First-principles data

We ran transition-state theory on rev-vdW-DF2//r²SCAN+rVV10 on the reaction [CHO2]* + Ru(tmm)(CO)3 → [CHO2]Ru(tmm)(CO)2* + CO (Ru(tmm)(CO)3 = tricarbonyl(trimethylenemethane)ruthenium) at a full inhibitor layer of HCOOH (bound by HCOOH + NH2* → CHO2* + NH3; 4.3 per nm²) on a-Si3N4 with 4.3 NH2/nm² and 4.3 NH/nm² (1.16 nm² supercell, gas pressure 10 Pa) (remark: not checked against measurements; an unconfirmed saddle; its edge-sharing tetrahedra may be unusually reactive; one patch of a glass that a learned potential made; the slab has a lower form; with estimated vibrations) and found that its log10 of the site-normalized net reaction rate in s⁻¹ at 150 °C, with competing channels neglected is -16.4, its log10 of the site-normalized net reaction rate in s⁻¹ at 250 °C, with competing channels neglected is -13.3 and its log10 of the site-normalized net reaction rate in s⁻¹ at 350 °C, with competing channels neglected is -11.2. We ran transition-state theory on HSE06-D3(BJ)//r²SCAN+rVV10 on the reaction Ru(dmbd)(CO)3 → Ru(dmbd)(CO)2* + CO (Ru(dmbd)(CO)3 = tricarbonyl(2,3-dimethylbutadiene)ruthenium) at a full inhibitor layer of trimethoxy(propyl)silane (bound by Si(nPr)(OMe)3 + H* → SiC5H13O2* + CH4O; 2.8 per nm²) on amorphous SiO2 with 4.1 OH per nm² (1.45 nm² cell, gas at 10 Pa) (remark: not checked against measurements; from a constrained structure, not a true saddle; one patch of a glass that a learned potential made; the final products' energy is unknown; the slab has a lower form; with estimated vibrations) and found that its log10 of the site-normalized net reaction rate in s⁻¹ at 150 °C, with competing channels neglected is -60.7, its log10 of the site-normalized net reaction rate in s⁻¹ at 250 °C, with competing channels neglected is -49.8 and its log10 of the site-normalized net reaction rate in s⁻¹ at 350 °C, with competing channels neglected is -42.4. When the reaction Mo(C6H6)2 → C12H11Mo* + H* (by C-H scission) at a full inhibitor layer of bis(dimethylamino)dimethylsilane (bound by SiMe2(NMe2)2 → SiC6H17N2* + ½ H2; 2.0 per nm²) on bare Mo(110) (1.54 nm² cell, gas at 10 Pa) is calculated with transition-state theory on rev-vdW-DF2//r²SCAN+rVV10 (remark: not checked against measurements; a structure isn't fully relaxed; an unconfirmed saddle; assumes that the H is carried off; the inhibitors move aside, over an unknown barrier; with estimated vibrations), the log10 of the site-normalized net reaction rate in s⁻¹ at 150 °C, with competing channels neglected is -14.9, the log10 of the site-normalized net reaction rate in s⁻¹ at 250 °C, with competing channels neglected is -12.2 and the log10 of the site-normalized net reaction rate in s⁻¹ at 350 °C, with competing channels neglected is -10.3. When the reaction Hf(NMe2)4 → C8H23HfN4* + H* (by C-H scission; Hf(NMe2)4 = tetrakis(dimethylamido)hafnium) at a full inhibitor layer of 1,2-ethanedithiol (bound by ethanedithiol → C2H4* + 2 S* + H2; 2.0 per nm²), less one molecule per cell, on bare W(110) surface (1.48 nm² supercell, gas pressure 10 Pa) is calculated with transition-state theory on r²SCAN+rVV10 (remark: not checked against measurements; assumes that the H is carried off; with estimated vibrations), the log10 of the site-normalized net reaction rate in s⁻¹ at 150 °C, with competing channels neglected is 4.1, the log10 of the site-normalized net reaction rate in s⁻¹ at 250 °C, with competing channels neglected is 4.1 and the log10 of the site-normalized net reaction rate in s⁻¹ at 350 °C, with competing channels neglected is 3.7.